First-principles data

A Ga atom (bonded to 4 O at 1.83 to 1.91 Å) (the 3rd highest in coupling of 3 such) in amorphous In-Ga-Zn-O (In:Ga:Zn = 1:4:1) (quenched, defect-free, sample ID 8) was studied in DFT-r2SCAN (remark: such values missed their lab check; a learned potential made the glass), where its ⁷¹Ga quadrupolar coupling constant C_Q equals -20.1 MHz and its EFG asymmetry parameter η equals 0.30.